DFT-PBEsol predicts that a single lead adatom supported on monolayer ZrS₂ in the 1T phase (remark: the same calculation in r2SCAN+rVV10 missed its lab check on metal adatoms) has an adsorption energy from the free atom (negative if bound) of -2.968 eV. RPBE//r2SCAN+rVV10 gives the reaction AsH2C(CH3)3(g) + CH3* → AsHC(CH3)3* + CH4(g) (exchange with a surface group; the molecule's H atom bonds to the surface group's C atom, and the rest of the molecule stays on the surface) at a surface Al atom on otherwise adsorbate-free AlAs(110) surface (H on an adjacent As, 1.36 nm² surface cell) (remark: not checked against measurements) an adsorption energy before reaction (negative if bound) of -0.28 eV, a reaction energy (from the separated reactants to the separated products) of -0.36 eV, a reaction energy (from the separated reactants to the separated products, at the best site found) of -0.35 eV, a reaction energy (from the separated reactants to the adsorbed products, before desorption) of -0.12 eV and a desorption energy of the gaseous product of -0.25 eV. PW6B95-D3(BJ)//ωB97X-D3(BJ) predicts that gas-phase CH₄ activation by Pt(CH₃)₂(CO) through oxidative addition to yield PtH(CH₃)₃(CO) (remark: the same calculation in ωB97M-V missed its lab check on transition metals' reaction enthalpies; a species has a lower, rearranged form) has a reaction enthalpy at 298 K of 137.2 kJ/mol. r2SCAN+rVV10//rev-vdW-DF2 gives the ALD surface step NH₃* + O* → NH₂* + OH* on Ru(101̄5) with 8.9 nm⁻² of preadsorbed O (simulation cell of 1.35 nm² in the surface plane) (remark: not checked against measurements; the layer rearranges into a higher form than its reference, and a lower one may exist; the search may have missed a lower arrangement of the layer) a reaction energy (each species adsorbed separately) of 0.21 eV. HSE06 at r2SCAN's lattice gives chlorine at the carbon position in 4H-SiC (P6₃mc) (4H structure, net charge +2, Cs-symmetric geometry) a mean distance from Cl to 3 Si neighbours (for the defect's Cl) of 2.266 Å. optB88-vdW on rescaled r2SCAN+rVV10 geometries gives cleavage on the (10-10) plane of BN (P63/mmc) (layered hexagonal structure, cut between atomic planes 1.44 Å apart, with B and N outermost on both sides, reconstructed in a cell of 2.50 × 13.05 Å) (remark: not checked against measurements; the clean faces are a reconstruction, which may need heat to form; may depend on the slab's thickness; the slab may have begun to change phase, so it may depend on the thickness) a relaxed work of separation (both faces together, for the lowest structure found in r2SCAN+rVV10) of 3.58 J/m². optB88-vdW//rev-vdW-DF2 gives the reaction CH2N* → CH2* + N* on Pt(111) (remark: not checked against measurements) a reaction energy (each species adsorbed separately) of 0.29 eV. rev-vdW-DF2 gives the ring opening of adsorbed cyclo[C(CF₃)CHC(CF₃)OSiHO] to SiHOC(CF₃)(CHC(CF₃)(O))* on Ir(111) a Si-O distance in the transition state (breaking bond) of 2.45 Å, a magnitude of the transition state's imaginary frequency (rigid slab) of 40 cm-1, a net Bader charge on the adsorbate in the transition state of 0.16 e and a zero-point correction to the forward barrier of -0.04 eV. optB86b-vdW gives an antiparallel bilayer of GaSe-type AlTe in AbbA CbbC stacking (sites lettered from the bottom, anions in capitals) (remark: not checked against measurements) an interlayer shear mode of rigid layers of 13.9 cm-1 and an interlayer breathing mode of rigid layers of 23.5 cm-1. DFT-r2SCAN predicts that a defect pair of lithium at the zinc position and silicon at the zinc position in ZnO (charge +1, Cs symmetry, local vibrational mode: the 2nd highest of 8 found about its light atoms, mainly a stretch of O-Si) (remark: its lab check passed, but had no case like this; further local modes may be missing) has a harmonic wavenumber of 822 cm-1, a harmonic wavenumber (³⁰Si in place of ²⁸Si at the defect's Si) of 810 cm-1 and a harmonic wavenumber (¹⁸O in place of ¹⁶O at an O 1.66 Å from the defect's Si) of 808 cm-1. r2SCAN ΔSCF on r2SCAN+rVV10 geometries gives an N atom (in a molecule with no bond to the surface; bonded to 2 C and Si; accepting an H bond from O) of intact adsorbed SiMe3(NEt2) on a-Al₂O₃ (7.2 OH/nm²) (coverage = 0.90/nm2) (remark: not checked against measurements; one small patch, and a learned potential made the glass; the surface is metastable, as it has a lower form) a core-level N 1s binding-energy shift (relative to N bonded to 2 C and Si in gaseous SiMe3(NEt2)) of 0.20 eV, an initial-state part of the N 1s shift (relative to N bonded to 2 C and Si in gaseous SiMe3(NEt2)) of 1.06 eV and a final-state (screening) part of the N 1s shift (relative to N bonded to 2 C and Si in gaseous SiMe3(NEt2)) of -0.86 eV. HSE06-D3(BJ)//r2SCAN+rVV10 predicts that the ligand transfer F* + AlCl(CH3)2 → CH3* + AlFCl(CH3), which hands CH3 to a top In atom (originally bonded to 3 O and 3 F; already with 1 CH3 in place of as many F) on F-terminated bixbyite In₂O₃(111) (3.4 F nm⁻²) (lateral cell area of 1.78 nm²) (remark: not checked against measurements; the ligand ends on another atom) has a reaction energy (from the separated reactants to the separated products) of -0.42 eV. DFT-r2SCAN gives an H atom (neighbours Zn at 1.71 Å (which has 3 O), Ga at 1.84 Å (3 O); nearest O at 2.47 and 2.51 Å) at an O vacancy with one H 3.0 Å away (charge 0; as H on metal; the missing O was bonded to 2 Ga and 2 Zn; the metals nearest to the vacant site are Ga at 1.9 Å, Zn at 2.1 Å, Ga at 2.1 Å, Zn at 3.2 Å and Ga at 3.2 Å) in gallium zinc oxide (amorphous, 2 Ga per 1 Zn) (remark: a learned potential made the glass; this form is never the stable one in HSE06) a net s spin on the atom (in its PAW sphere) of 0.024 electrons. optB88-vdW//rev-vdW-DF2 gives the reaction HCOOH* → COOH* + H* on Mo(321) precovered with 10.8 F per nm² (1.11 nm² cell) (remark: the same calculation in rev-vdW-DF2 missed its lab check on clean surfaces' barriers) an activation barrier from the adsorbed reactant of 0.78 eV and an energy of the transition state less that on the clean surface, both relative to the gas of 1.45 eV. optB88-vdW on rev-vdW-DF2 geometries gives an ordered monolayer of the phosphonic acid C11H26NO3P (R-PO(OH)2 → RPO3H* + ½ H2, R = 11-aminoundecyl) on pristine (111) facet of Au (remark: this kind of calculation missed its lab check; without the herringbone reconstruction) a packing density with the lowest energy per molecule (out of 3.43, 3.92 and 4.58) of 4.58 molecules/nm². rev-vdW-DF2//r2SCAN+rVV10 gives the etch step (*N)SnF3 + HCl(g) → *NH + SnClF3(g) (HCl breaking the last Sn-N back bond; once the site has reacted with 2 HF; Sn in place of the reacting Si atom; the site also has a dative bond to *NH; the site also has a dative bond to *NH2) on β-Si₃N₄(0001) surface with 6.0 NH₂ groups and 6.0 NH groups per nm² (periodic slab with a lateral area of 1.50 nm²) (remark: not checked against measurements; a proton is already shared or passed in the adsorbed state) an adsorption energy before reaction (negative if bound) of -0.97 eV.